Computed values

| formula | system | functional | remark | ¹¹⁵In quadrupolar coupling constant C_Q [MHz] | asymmetry ηQ of the quadrupole coupling tensor |
|---|---|---|---|---|---|
| low-density a-InGaZnO₄ (ρ = 4.75 g/cm³) | In atom (bonded to 5 O at 2.10 to 2.21 Å), defect-free, melt-quenched sample 4 | DFT-r2SCAN | such values missed their lab check, which had only other elements; a learned potential made the glass | -175 | 0.48 |